First-principles data

β-ZrF4(100) with one added ZrF4 unit, ligand transfer F* + HCl → Cl* + HF, which hands Cl to the added Zr atom (originally bonded to 6 F), 1.54 nm² cell
functional: r2SCAN+rVV10
new Cl–Zr bond length in the product: 2.35 Å

fluorinated m-ZrO2(-111) with 18.0 F/nm², ligand transfer F* + SiCl4 → Cl* + SiFCl3, which hands Cl to a top Zr atom (originally bonded to 5 F and 3 O), in-plane supercell area: 1.33 nm2
functional: r2SCAN+rVV10
remark: the starting site has a lower form; the surface is metastable, as it has a lower form
new Cl–Zr bond length in the product: 2.36 Å